First-principles data

La6CoIn2 (space group Amm2) / DFT-r2SCAN / theoretical bandgap 0.00 eV
SrMgO<sub>2</sub> (space group Pnma, orthorhombic) / DFT-r2SCAN / enthalpy of formation -2.89 eV atom⁻¹
ordered Hf<sub>0.25</sub>Ti<sub>0.75</sub> (space group P6/mmm, hexagonal), (10-11) slab / r2SCAN+rVV10 / surface energy γ 2.49 J m-2
CdAl<sub>4</sub>O<sub>7</sub> (space group C2/c, monoclinic), (100) slab / DFT-r2SCAN / E<sub>vac</sub> − E<sub>VBM</sub> 6.63 eV
rock-salt YAs (space group Fm-3m), neutral As vacancy / DFT-r2SCAN / ΔM<sub>tot</sub> per vacancy 0.00 μ_B
NdZnAsO (space group P4/nmm, tetragonal) / r2SCAN+rVV10 / modulus of rigidity 44 GPa / Young's modulus (Y) 112 GPa
TiCu<sub>3</sub>Ag (space group Pnma, orthorhombic), no spin / r2SCAN+rVV10 / theoretical bandgap 0.00 eV
TlAsO2 (space group Cc), (100) surface / DFT-r2SCAN / surface energy γ 0.11 J m-2